Calculated properties

According to r2SCAN, YIn (P4/mmm) has a NN Y–In separation of 3.29 Å.
According to r2SCAN+U, La₂MgMoO₆ (P1̄) has a NN Mo–O separation of 2.00 Å, a NN Mg–O separation of 2.05 Å and a NN La–O separation of 2.39 Å.
At the r2SCAN+rVV10 level, Cs₂NbSeBr₅ (I4mm) shows a NN Nb–Se separation of 2.32 Å, a NN Nb–Br separation of 2.58 Å and a NN Cs–Se separation of 3.75 Å.
At the r2SCAN level, Ta₆W (R3̄) shows a NN Ta–W separation of 2.81 Å.
According to r2SCAN, MnFeGa (Pnma) has a NN Fe–Ga separation of 2.43 Å and a NN Mn–Fe separation of 2.58 Å.
According to r2SCAN, HfTi3N2 (Amm2) has a NN Ti–N separation of 2.08 Å and a NN Hf–N separation of 2.19 Å.
At the r2SCAN level, Mg₂AsPO₇ (Cm) shows a NN P–O separation of 1.53 Å, a NN As–O separation of 1.66 Å and a NN Mg–O separation of 2.02 Å.
At the r2SCAN+rVV10 level, La₃InSe₂ (Immm) shows a NN La–Se separation of 3.05 Å and a NN La–In separation of 3.13 Å.